Calculated properties

Within r2SCAN meta-GGA, Cs3K2AgSb2 (space group R-3m, #166) (-3.6% biaxial strain parallel to (10-10), zero out-of-plane strain) is found to have a computed VBM–CBM gap of 1.69 eV.
Within HSE06 hybrid DFT, ScNi3Ga2 (space group P6_3/mmc, #194) is found to have a computed VBM–CBM gap of 0.00 eV.
Bi4As2Te3 (space group P-3m1, #164) was studied in HISS, where its computed VBM–CBM gap equals 0.61 eV.
C6H4F8N2O6 (space group P-1, #2) was studied in evGW@r²SCAN, where its computed VBM–CBM gap equals 10.39 eV.
Hf2IrRhPd2Ga2 (space group P-4m2) was studied in HSE06 hybrid DFT, where its computed VBM–CBM gap equals 0.00 eV.
In5GaP2As4 (space group P4mm, #99) was studied in HSE06 hybrid DFT, where its computed VBM–CBM gap equals 0.00 eV.
Within DFT (PBEsol), TiNiGe (space group P-62m, #189) (ε_biax = +0.8% in the (10-10) plane) is found to have a computed VBM–CBM gap of 0.00 eV.
Within r2SCAN meta-GGA, CaZrSeO6 (space group P312, #149) (ε_biax = +1.6% in the (11-20) plane) is found to have a computed VBM–CBM gap of 2.52 eV.
Within HSE06 hybrid DFT, Ba3Pb2Nb4O15 (space group P3m1, #156) is found to have a computed VBM–CBM gap of 4.17 eV.
CdHg2S2Se (space group R3m) was studied in HSE06 hybrid DFT, where its computed VBM–CBM gap equals 0.63 eV.
Within DD-PBE0, PbCd2STe2 (space group Imm2, #44) (ε_biax = +1% in the (001) plane) is found to have a computed VBM–CBM gap of 1.61 eV.
Within SG4, Ir3Al (space group I4/mcm) is found to have a computed VBM–CBM gap of 0.00 eV.